Simulation summary

r2SCAN run on Ag2TeO3(001) surface (P2_1/c), film 10.8 angstroms in thickness finished: calculated bandgap energy = 1.8 eV
HSE06 run on lanthanum nickel aluminum germanide (La2NiAl4Ge2) (I4/mmm), (101) surface plane, film 16.6 angstroms in thickness finished: calculated bandgap energy = 0.0 eV
r2SCAN+D3(BJ)-ATM run on Ba2CN2BrI (Cm), neutral antisite C on the Br sublattice (C_Br), 28 atoms per supercell, pure elements as reference (remark: doubtful: it relaxed to a cell whose proportions differ from the given one's by over 8%) finished: ΔE_f = 8.1 eV
LDA run on TiNbAu intermetallic (P4/nmm) finished: DOS near E_F (about ±0.2 eV) = 0.936 states/eV per atom